{"compound": "Br6 Ca1 Cd2", "space_group": "P-31m, No. 162", "method": "DFT (r2SCAN)", "modulus of elasticity in shear [GPa]": 12, "tensile modulus [GPa]": 33}
{"compound": "Al1 O4 V2", "space_group": "C2/m, No. 12", "method": "r2SCAN+U", "modulus of elasticity in shear [GPa]": 92, "tensile modulus [GPa]": 241}
{"compound": "Al3 Mn1", "space_group": "P42/mnm, No. 136", "method": "DFT (r2SCAN)", "modulus of elasticity in shear [GPa]": 70, "tensile modulus [GPa]": 168}
{"compound": "Ca1 O3 Pb1", "space_group": "R3c, No. 161", "method": "r2SCAN+rVV10", "modulus of elasticity in shear [GPa]": 51, "tensile modulus [GPa]": 135}
{"compound": "Co3 Fe1 Rh4 Si4", "space_group": "Pm, No. 6", "method": "DFT (PBEsol)", "modulus of elasticity in shear [GPa]": 88, "tensile modulus [GPa]": 233}
{"compound": "Cd3 Cu2 O5", "space_group": "P21/c, No. 14", "method": "r2SCAN+U", "modulus of elasticity in shear [GPa]": 50, "tensile modulus [GPa]": 134}
{"compound": "Ba6 O1 S1 Si2", "space_group": "P21/c, No. 14", "method": "r2SCAN+rVV10", "modulus of elasticity in shear [GPa]": 17, "tensile modulus [GPa]": 43}
{"compound": "Hg1 In1 Sr2", "space_group": "Fm-3m, No. 225", "method": "r2SCAN+rVV10", "modulus of elasticity in shear [GPa]": 18, "tensile modulus [GPa]": 45}
{"compound": "In1 Pa2 Sb1", "space_group": "I4/mmm, No. 139", "method": "DFT (r2SCAN)", "modulus of elasticity in shear [GPa]": 46, "tensile modulus [GPa]": 117}
{"compound": "Mg1 N4 Ta2 Ti1", "space_group": "Pmma, No. 51", "method": "DFT (r2SCAN)", "modulus of elasticity in shear [GPa]": 218, "tensile modulus [GPa]": 525}
{"compound": "B2 Cu1 O4", "space_group": "P42/mnm, No. 136", "method": "r2SCAN+U", "modulus of elasticity in shear [GPa]": 83, "tensile modulus [GPa]": 220}
{"compound": "Fe1 Ir1 Pt1 Te5", "space_group": "P3m1, No. 156", "method": "DFT (r2SCAN)", "modulus of elasticity in shear [GPa]": 18, "tensile modulus [GPa]": 47}